## delafossite ScAgO2 (R-3m)
r2SCAN results
C33: 354.9 GPa
C44: 11.29 GPa
Hill-averaged Poisson ratio: 0.367

## sodium magnesium tin chloride Na2MgSnCl6 (R3)
PBEsol results
C33: 41.24 GPa
C44: 14.41 GPa
Hill-averaged Poisson ratio: 0.337
longitudinal acoustic velocity (polycrystalline average): 4.108 km/s
transverse sound velocity v_t of the polycrystalline aggregate: 2.039 km/s
Debye temperature derived from elastic moduli: 233.7 K

## RuNiCu3Al5 (P4mm)
r2SCAN results
C33: 227.6 GPa
C44: 116.1 GPa
Hill-averaged Poisson ratio: 0.268
longitudinal acoustic velocity (polycrystalline average): 6.570 km/s
transverse sound velocity v_t of the polycrystalline aggregate: 3.698 km/s
Debye temperature derived from elastic moduli: 523.9 K

## intermetallic Ti3Fe2Pd (P4/mmm)
SG4 results
C33: 296.6 GPa
C44: 67.63 GPa
Hill-averaged Poisson ratio: 0.323
longitudinal acoustic velocity (polycrystalline average): 6.268 km/s
transverse sound velocity v_t of the polycrystalline aggregate: 3.208 km/s
Debye temperature derived from elastic moduli: 450.9 K

## lithium platinum oxide Li4PtO4 (I4/m)
HISS results
remark: doubtful: it relaxed to a cell whose proportions differ from the given one's by over 8%
C33: 124.8 GPa
C44: 35.47 GPa
Hill-averaged Poisson ratio: 0.295

## intermetallic TaCrPt6 (P-6m2)
r2SCAN results
C33: 394.0 GPa
C44: 65.05 GPa
highest spin moment of any atom: 3.360 μ_B
Hill-averaged Poisson ratio: 0.349
longitudinal acoustic velocity (polycrystalline average): 4.433 km/s
transverse sound velocity v_t of the polycrystalline aggregate: 2.137 km/s

## intermetallic Lu4Pd5In (P4/mmm)
r2SCAN results
C33: 175.0 GPa
C44: 40.16 GPa
Hill-averaged Poisson ratio: 0.329
longitudinal acoustic velocity (polycrystalline average): 3.839 km/s
transverse sound velocity v_t of the polycrystalline aggregate: 1.939 km/s
Debye temperature derived from elastic moduli: 240.5 K

## intermetallic TaCo2Al5 (I4/mmm)
r2SCAN results
C33: 268.4 GPa
C44: 124.3 GPa
Hill-averaged Poisson ratio: 0.208
longitudinal acoustic velocity (polycrystalline average): 6.900 km/s
transverse sound velocity v_t of the polycrystalline aggregate: 4.191 km/s
Debye temperature derived from elastic moduli: 579.1 K

## Lu9Al3SO2 (P-3m1)
HSE06 results
C33: 126.4 GPa
C44: 38.53 GPa
Hill-averaged Poisson ratio: 0.317
longitudinal acoustic velocity (polycrystalline average): 3.802 km/s
transverse sound velocity v_t of the polycrystalline aggregate: 1.967 km/s
Debye temperature derived from elastic moduli: 237.0 K

## CaInAsS (R3m)
PBEsol results
C33: 69.43 GPa
C44: 0.33 GPa
Hill-averaged Poisson ratio: 0.441

## Pt8Cu (I4/mmm), on the lattice of Rh8Cu
PBEsol results
C33: 550.2 GPa
C44: 171.1 GPa
Hill-averaged Poisson ratio: 0.366
longitudinal acoustic velocity (polycrystalline average): 5.230 km/s
transverse sound velocity v_t of the polycrystalline aggregate: 2.401 km/s
Debye temperature derived from elastic moduli: 339.5 K

## ordered Mg0.4Hg0.6Te (I-4m2)
PBEsol results
C33: 47.14 GPa
C44: 17.39 GPa
optical transition energy (median): 3.152 eV
Hill-averaged Poisson ratio: 0.353
longitudinal acoustic velocity (polycrystalline average): 2.996 km/s
transverse sound velocity v_t of the polycrystalline aggregate: 1.429 km/s

## C (P43212)
PBEsol results
C33: 908.5 GPa
C44: 486.5 GPa
Hill-averaged Poisson ratio: 0.072
calculated Vickers hardness (empirical relation): 75.64 GPa
longitudinal acoustic velocity (polycrystalline average): 17.38 km/s
transverse sound velocity v_t of the polycrystalline aggregate: 11.80 km/s
observed: C (cubic, Fd-3m): transverse speed of sound = 12.304 km/s (0 K); C (diamond, Fd-3m): Poisson's ratio = 0.07 (298 K), Knoop hardness = 7000 kgf/mm², or 68.65 GPa (298 K), longitudinal speed of sound = 18.2 km/s (298 K)

## intermetallic Ba5Ga6 (P-6m2)
PBEsol results
C33: 62.19 GPa
C44: 14.85 GPa
Hill-averaged Poisson ratio: 0.244
longitudinal acoustic velocity (polycrystalline average): 3.170 km/s
transverse sound velocity v_t of the polycrystalline aggregate: 1.844 km/s
Debye temperature derived from elastic moduli: 197.8 K

## ordered Mg0.5Cd0.5S (P4/mmm), on the lattice of MgCdSe2
r2SCAN results
C33: 61.58 GPa
C44: 40.83 GPa
Hill-averaged Poisson ratio: 0.239
longitudinal acoustic velocity (polycrystalline average): 4.546 km/s
transverse sound velocity v_t of the polycrystalline aggregate: 2.662 km/s
Debye temperature derived from elastic moduli: 314.1 K

## Ti3WCu2 (P4/mmm)
r2SCAN results
C33: 171.1 GPa
C44: 66.67 GPa
Hill-averaged Poisson ratio: 0.360
longitudinal acoustic velocity (polycrystalline average): 5.047 km/s
transverse sound velocity v_t of the polycrystalline aggregate: 2.363 km/s
Debye temperature derived from elastic moduli: 321.5 K

## intermetallic AgTl5 (P4/mmm)
r2SCAN results
C33: 39.22 GPa
C44: 7.23 GPa
Hill-averaged Poisson ratio: 0.442
longitudinal acoustic velocity (polycrystalline average): 1.897 km/s
transverse sound velocity v_t of the polycrystalline aggregate: 0.614 km/s
Debye temperature derived from elastic moduli: 68.72 K

## yttrium iron carbide YFe2C2 (I4/mmm)
PBEsol results
C33: 243.8 GPa
C44: 76.42 GPa
Hill-averaged Poisson ratio: 0.257
longitudinal acoustic velocity (polycrystalline average): 6.801 km/s
transverse sound velocity v_t of the polycrystalline aggregate: 3.891 km/s
Debye temperature derived from elastic moduli: 579.4 K

## cesium indium cadmium chloride CsInCdCl6 (P312), on the lattice of CsGaCdCl6
PBEsol results
C33: 25.43 GPa
C44: 8.30 GPa
Hill-averaged Poisson ratio: 0.379
longitudinal acoustic velocity (polycrystalline average): 3.035 km/s
transverse sound velocity v_t of the polycrystalline aggregate: 1.342 km/s
Debye temperature derived from elastic moduli: 143.2 K

## lanthanum niobium boride LaNbB4 (P6/mmm)
r2SCAN results
C33: 390.5 GPa
C44: 196.4 GPa
Hill-averaged Poisson ratio: 0.123
longitudinal acoustic velocity (polycrystalline average): 8.278 km/s
transverse sound velocity v_t of the polycrystalline aggregate: 5.426 km/s
Debye temperature derived from elastic moduli: 790.8 K

## magnesium tin fluoride MgSnF6 (R-3)
PBEsol results
C33: 76.72 GPa
C44: 40.55 GPa
longitudinal acoustic velocity (polycrystalline average): 3.744 km/s
transverse sound velocity v_t of the polycrystalline aggregate: 2.648 km/s
Debye temperature derived from elastic moduli: 356.8 K

## Ti2MnPt2CuAl2 (P-4m2)
PBEsol results
C33: 230.5 GPa
C44: 107.4 GPa
Hill-averaged Poisson ratio: 0.340
longitudinal acoustic velocity (polycrystalline average): 5.372 km/s
transverse sound velocity v_t of the polycrystalline aggregate: 2.643 km/s
Debye temperature derived from elastic moduli: 368.7 K

## intermetallic Y3PdIn5 (P-62m)
PBEsol results
C33: 122.5 GPa
C44: 64.75 GPa
Hill-averaged Poisson ratio: 0.246
longitudinal acoustic velocity (polycrystalline average): 4.374 km/s
transverse sound velocity v_t of the polycrystalline aggregate: 2.539 km/s
Debye temperature derived from elastic moduli: 293.8 K

## intermetallic WFe2Pt (I-4m2)
PBEsol results
C33: 391.2 GPa
C44: 159.6 GPa
Hill-averaged Poisson ratio: 0.302
longitudinal acoustic velocity (polycrystalline average): 5.243 km/s
transverse sound velocity v_t of the polycrystalline aggregate: 2.794 km/s
Debye temperature derived from elastic moduli: 396.2 K